[r2SCAN molecular dynamics] initially bare W(110), after adding 14.2 F per nm², one impact of a neutral 25 eV Ar atom, incident along the normal, aimed at a point 0.1 Å from the middle of the widest gap between the top atoms, on a line that passes 1.92 Å from F 1.6 Å above the top and 1.74 Å from F 1.2 Å above the top, slab at 0 K, depths below the host's highest atom, negative above it (remark: one trajectory, not a mean): kinetic energy of the slab (at 40.9 fs) = 8.81 eV, kinetic energy of the slab (at 51.5 fs) = 9.00 eV, kinetic energy of the slab (at 61.9 fs) = 8.12 eV, kinetic energy of the slab (at 71.9 fs) = 6.76 eV, kinetic energy of the slab (at 81.7 fs) = 7.03 eV, kinetic energy of the slab (at 91.6 fs) = 6.73 eV
[r2SCAN molecular dynamics] adsorbate-free monoclinic HfO2(-111), one impact of a neutral 50 eV Ar atom, θ = 55°, impact parameters 1.49 Å to O at 0.6 Å below the top and 0.70 Å to Hf at 0.9 Å below the top, T = 0 K, depth z positive into the slab from the highest host atom, z < 0 above it (remark: one trajectory, not a mean): kinetic energy of the slab (at 0.8 fs) = 0.00 eV, kinetic energy of the slab (at 5 fs) = 0.00 eV, kinetic energy of the slab (at 9.2 fs) = 0.00 eV, kinetic energy of the slab (at 13.4 fs) = 0.00 eV, kinetic energy of the slab (at 17.6 fs) = 0.00 eV, kinetic energy of the slab (at 21.7 fs) = 0.00 eV